First-principles data

Within DFT-PBEsol, rhombohedral BaCu$_{2}$Sn [R-3m] is found to have a bulk modulus of 53 GPa.
orthorhombic CoCu$_{7}$ [Fmmm] was studied in MACE-MPA-0 (machine-learned potential), where its bulk modulus equals 135 GPa.
Within hybrid DFT (HSE06), CaNi2SiAs [I4mm] is found to have a bulk modulus of 109 GPa.
orthorhombic Cs$_{4}$Au$_{2}$BiSb [Amm2] was studied in PET-OMat-S (machine-learned potential), where its bulk modulus equals 11 GPa.
Within DFT-PBEsol, SrAuIn2Ge [I4mm] is found to have a bulk modulus of 61 GPa.
monoclinic LiSn$_{2}$I$_{5}$ [C2] was studied in optB88-vdW, where its bulk modulus equals 13 GPa.
Within PET-OMat-S (machine-learned potential), rhombohedral ZnCd$_{3}$STe$_{3}$ [R3m] is found to have a bulk modulus of 40 GPa.
Ag2TeF6 [R-3] was studied in HSE06+D3(BJ), where its bulk modulus equals 25 GPa.
Within DFT-PBEsol, rhombohedral Na$_{2}$HfSeO$_{6}$ [R-3] is found to have a bulk modulus of 154 GPa.
monoclinic FeAlO$_{4}$ [P2$_{1}$/c] was studied in DFT (r2SCAN) (remark: not the ground state), where its bulk modulus equals 229 GPa.
Within MACE-MPA-0 (machine-learned potential), tetragonal Ca$_{4}$Mg$_{4}$SnGe$_{3}$ [I4mm] is found to have a bulk modulus of 44 GPa.
rhombohedral SrSnSe$_{2}$ [R-3m] was studied in DFT (LDA), where its bulk modulus equals 54 GPa.